Computed values

Q: What does DFT (PBEsol) give for a neutral scandium-on-nickel antisite defect (site 2 of 4) in SnNi8Sc3 [Cm] (supercell size: 36 atoms, reference: pure elements)?
A: The formation energy is 1.29 eV.